DFT results

formula  functional  d_min(adatom–C) at the saddle point of the lowest-energy hopping path [Å]  transition-state height above the clean surface's topmost atom, for the lowest-barrier hop [Å]  Bader charge at the transition state for the most favourable hop [e]  absolute Hirshfeld spin moment of the adatom at the saddle point of the easiest hop [Bohr magnetons]
single Si atom adsorbed on clean TaC(100)  r2SCAN+rVV10  2.19  1.67  0.32  0.00